## H/Si0.5Ge0.5(100)-(2×1) at a coverage of one H on each dimer atom, etch step (*Ge)(*Si)GeF2 + HF(g) → (*Ge)GeF3 + *SiH (HF breaking the Ge-Si back bond; once the site has reacted with 1 HF), at the Ge initially bonded to F at 1.75 and 1.77 Å, Si at 2.39 Å and Ge at 2.43 Å, breaking its 2.39 Å bond, 1.22 nm² cell
transition-state theory on r2SCAN+rVV10 results
remark: this method missed its lab check on barriers; one random arrangement of the alloy
log10 reaction rate (s⁻¹ per free site, from gas, 1 Torr, 25 °C): -19.6
log10 reaction rate (s⁻¹ per free site, from gas, 1 Torr, 250 °C): -9.9
log10 reaction rate (s⁻¹ per free site, from gas, 1 Torr, 600 °C): -4.6
log10 of the forward rate constant (s⁻¹) at 25 °C, starting from the adsorbed reactant: -16.9
log10 of the forward rate constant (s⁻¹) at 250 °C, starting from the adsorbed reactant: -4.4
log10 of the forward rate constant (s⁻¹) at 600 °C, starting from the adsorbed reactant: 2.3